Calculated properties

At the HSE06 level, Ti4Nb4Ta4CoCu3 [P-43m] (remark: doubtful: the cells may be in different spin or electronic states, so their differences needn't come from the stated change) shows a N(E) within ~0.4 eV of EF of 0.710 states/eV per atom and a spin polarisation of the electronic states near the Fermi level of 7.32 %.
At the rev-vdW-DF2 level, SbTeSe4 [P2/m] shows a N(E) within ~0.4 eV of EF of 0.367 states/eV per atom.
At the PBEsol level, Ga2CrTeO8 [Cmmm] (+2.4% biaxial (001) strain at constant perpendicular cell length) shows a N(E) within ~0.4 eV of EF of 0.193 states/eV per atom, a spin polarisation of the electronic states near the Fermi level of 89.34 %, a maximum atom-resolved spin moment of 1.980 Bohr magnetons and a direction-averaged in-plane stress σip (positive for tension) of 9.023 GPa.
According to MVS, Sc3YN2 [P6_3/mmc] has a N(E) within ~0.4 eV of EF of 0.702 states/eV per atom.
According to r2SCAN+rVV10, Hf3Sc3Ru4Ir2 [P4/mmm] has a N(E) within ~0.4 eV of EF of 0.260 states/eV per atom.
According to vdW-DF-C09, Ba4Au2O [P2_1/m] has a N(E) within ~0.4 eV of EF of 0.576 states/eV per atom.
According to HLE17, VMoSi [Pnma] (lattice fixed to that of HfMoSi) has a N(E) within ~0.4 eV of EF of 1.016 states/eV per atom.
At the PBEsol level, CrPd8 [I4/mmm] (magnetic ordering: ferromagnetic) shows a N(E) within ~0.4 eV of EF of 1.364 states/eV per atom, a spin polarisation of the electronic states near the Fermi level of 33.52 %, a G_Hill of 64.95 GPa, a Young's modulus (Voigt–Reuss–Hill average) of 175.6 GPa, an elastic stiffness constant C11 of 302.3 GPa and an elastic stiffness constant C12 of 121.2 GPa.
At the r2SCAN-L level, Mg2Hf2SbAs [Cmcm] shows a N(E) within ~0.4 eV of EF of 0.425 states/eV per atom.
At the PBEsol level, AuAgCo6In4 [P3m1] shows a N(E) within ~0.4 eV of EF of 1.178 states/eV per atom, a spin polarisation of the electronic states near the Fermi level of -62.48 % and a maximum atom-resolved spin moment of 1.804 Bohr magnetons.
According to LDA, Ta4V6PbSi [P-3m1] has a N(E) within ~0.4 eV of EF of 1.084 states/eV per atom.
At the r2SCAN level, Pd5Si2 [C2/c] (at p = 8 GPa) shows a N(E) within ~0.4 eV of EF of 0.298 states/eV per atom.